| Compound | System | Theory | Remark | Dissociation energy at 0 K [eV] |
|---|---|---|---|---|
| removal of one neutral fluorine atom from C2F5COF⁺ in vacuum to leave CF3CFCFO⁺ | parent molecule: pentafluoropropionyl fluoride | ωB97M-V//ωB97X-D3(BJ) | not checked against measurements | 2.81 |
| the gas-phase dissociation ZrH2⁺ → ZrH⁺ + H | - | ωB97M-V//ωB97X-D3(BJ) | not checked against measurements | 2.61 |
| the gas-phase dissociation AlCl(OtBu)⁻ → AlCl + OtBu⁻ | - | ωB97M-V//ωB97X-D3(BJ) | not checked against measurements | 2.97 |
| gas-phase dissociation tBu-dad⁻ → (CH3)3CNCHCHN⁻ + tBu | parent molecule: 1,4-di-tert-butyl-1,4-diazabutadiene | ωB97M-V//ωB97X-D3(BJ) | not checked against measurements | 2.34 |
| gas-phase dissociation ZnEt(NEt2)⁻ → ZnEt⁻ + NEt2 | - | ωB97M-V//ωB97X-D3(BJ) | not checked against measurements; the ion is at best metastable | 1.82 |
| gas-phase unimolecular decomposition of the Rh(NH2)3 cation to the Rh(NH2)2 cation and neutral NH2 | - | ωB97M-V//ωB97X-D3(BJ) | not checked against measurements; a ground state's spin is unsure; spin-contaminated | 2.53 |
| gas-phase reaction WBr6⁻ → WBr5⁻ + Br | - | ωB97M-V//ωB97X-D3(BJ) | not checked against measurements; far from the other functionals | 1.80 |
| the gas-phase dissociation In(CH2tBu)Cl2⁺ → In(CH2tBu)Cl⁺ + Cl | - | ωB97M-V//ωB97X-D3(BJ) | not checked against measurements; the ion is at best metastable | 1.37 |
| the gas-phase dissociation Rh(SiH3)(CO)3⁺ → Rh(SiH3)(CO)2 + CO⁺ | - | ωB97M-V//ωB97X-D3(BJ) | not checked against measurements | 7.40 |
| the gas-phase dissociation SiMe2(NCO)⁻ → SiMe(NCO)⁻ + CH3 | - | ωB97M-V//ωB97X-D3(BJ) | not checked against measurements | 3.14 |
| gas-phase reaction TaF3Cl2⁻ → TaF2Cl2⁻ + F | - | ωB97M-V//ωB97X-D3(BJ) | not checked against measurements | 5.68 |
| the gas-phase dissociation W(tBu)F5⁻ → W(tBu)F4 + F⁻ | - | ωB97M-V//ωB97X-D3(BJ) | not checked against measurements | 3.71 |
| gas-phase dissociation Ni(CO)3(PMe3)⁺ → Ni(CO)3⁺ + PMe3 | - | ωB97M-V//ωB97X-D3(BJ) | not checked against measurements; far from the other functionals; the double hybrid and the other functionals disagree | 2.06 |
| the gas-phase dissociation GeH2(OMe)2⁻ → GeH2(OMe) + OCH3⁻ | - | ωB97M-V//ωB97X-D3(BJ) | not checked against measurements; the ion is at best metastable | 1.94 |
| gas-phase dissociation Mo(NtBu)Cl⁻ → Mo(NtBu)⁻ + Cl | - | ωB97M-V//ωB97X-D3(BJ) | not checked against measurements | 5.59 |
| removal of one neutral chlorine atom from BCl2(NCO)⁺ in vacuum to leave BCl(NCO)⁺ | - | ωB97M-V//ωB97X-D3(BJ) | not checked against measurements | 0.74 |
| the gas-phase dissociation GaHBr⁻ → GaH + Br⁻ | - | ωB97M-V//ωB97X-D3(BJ) | not checked against measurements | 1.09 |
| gas-phase dissociation Mg(EtCp)2⁺ → Mg(EtCp)⁺ + EtCp | - | ωB97M-V//ωB97X-D3(BJ) | not checked against measurements | 2.23 |
| gas-phase dissociation Ir(EtCp)⁺ → Ir⁺ + EtCp | - | ωB97M-V//ωB97X-D3(BJ) | not checked against measurements; includes a large, rough spin-orbit shift; a ground state's spin is unsure | 5.58 |
| H⁺ elimination from AlH2I⁺ in vacuum to yield AlHI | - | ωB97M-V//ωB97X-D3(BJ) | not checked against measurements | 7.56 |
| the gas-phase dissociation IrMeCl3⁻ → IrMeCl2⁻ + Cl | - | ωB97M-V//ωB97X-D3(BJ) | not checked against measurements; a ground state's spin is unsure | 2.99 |
| the gas-phase dissociation SnCl(OH)3⁺ → Sn(OH)3⁺ + Cl | - | ωB97M-V//ωB97X-D3(BJ) | not checked against measurements | 1.05 |
| the gas-phase dissociation GeCl3(O2CH)⁻ → GeCl3⁻ + O2CH | - | ωB97M-V//ωB97X-D3(BJ) | not checked against measurements | 1.91 |
| gas-phase dissociation CoCp(CO)(PH3)⁺ → CoCp(PH3) + CO⁺ | - | ωB97M-V//ωB97X-D3(BJ) | not checked against measurements; the double hybrid and the other functionals disagree | 9.12 |
| gas-phase dissociation AlBr3(py)⁺ → AlBr2(py)⁺ + Br | py: pyridine | ωB97M-V//ωB97X-D3(BJ) | not checked against measurements | 0.93 |
| removal of one neutral bromine atom from GaClBr2⁺ in vacuum to leave GaClBr⁺ | - | ωB97M-V//ωB97X-D3(BJ) | not checked against measurements | 0.89 |
| removal of one neutral fluorine atom from YOF⁺ in vacuum to leave YO⁺ | - | ωB97M-V//ωB97X-D3(BJ) | not checked against measurements | 3.55 |
| the gas-phase dissociation MgH2⁻ → MgH⁻ + H | - | ωB97M-V//ωB97X-D3(BJ) | not checked against measurements; the ion is at best metastable | 2.20 |
| gas-phase dissociation VO(OMe)3⁻ → VO(OMe)2⁻ + OCH3 | - | ωB97M-V//ωB97X-D3(BJ) | not checked against measurements | 3.74 |
| loss of Cl⁻ from gaseous Se(SiH3)Cl⁻ to give Se(SiH3) | - | ωB97M-V//ωB97X-D3(BJ) | not checked against measurements | 0.89 |
| the gas-phase dissociation Mg(NMe2)⁻ → Mg + NMe2⁻ | - | ωB97M-V//ωB97X-D3(BJ) | not checked against measurements | 1.79 |
| gas-phase dissociation PtMe2(cod)⁻ → PtMe(cod) + CH3⁻ | cod: 1,5-cyclooctadiene | ωB97M-V//ωB97X-D3(BJ) | not checked against measurements; more diffuse functions might bind the anion more; the ion is at best metastable; a dipole-bound anion wouldn't show in this basis | 2.80 |